Ag2InGaSe4 (P-3m1) / DFT-LDA / density of states within about 0.2 eV of the Fermi level 0.098 states/eV per atom